Calculated properties

Formula, Space group, System, Theory, Remark, Result
CrGe2, Pnma, -, HSE12, -, density of states within about 0.4 eV of the Fermi energy 0.052 states/eV per atom
ordered Mg0.5Zn0.5Se (1 1 0), No. 33, thickness t = 10.7 Å, GAM, doubtful: it includes the strain energy of another functional's geometry, surface energy γ 0.5 J/m²
Mg2BN2Br, -, "(010)-cut slab, approx. thickness 10 Å, Ga instead of the outermost B", DFT-PBEsol, -, IP 5.0 eV
Hf3ZrS5Te3, P3m1, "neutral S interstitial, 48-atom cell, from the pure elements", r2SCAN+D3(BJ)-ATM, doubtful: it includes the strain energy of another functional's geometry, E_f 1.2 eV